DFT results

With PBE+D3(BJ), we obtain for Cl_Te (next to 3 Sc) in ScSbSeTe₂ (space group R3m, No. 160) (12.5% Cl) a lattice constant a of 4.010 Å, a lattice constant c of 29.47 Å, a mean distance from the doped site to its 3 nearest neighbours of 2.660 Å and a change in volume per atom of -1.400 %.

Calculations on ordered Hf₀.₅Zr₀.₅O₂ (space group P2₁/m, No. 11) with PBEsol yield a lattice constant a of 5.153 Å, a lattice constant b of 3.574 Å, a lattice constant c of 7.146 Å, a density of 8.422 g/cm³, a mean distance to the nearest neighbour of 2.070 Å and a β of the conventional cell of 90.01 °.